Computed values

compound, case, method, remark, "ZPE contribution to the overall reaction energy, from the separated reactants to the product [eV]"
bare Ru(0001), "reaction MoCl5 → MoCl4* + Cl* (dissociative adsorption), 1.01 nm² cell", r2SCAN+rVV10, other bonds change too, 0.02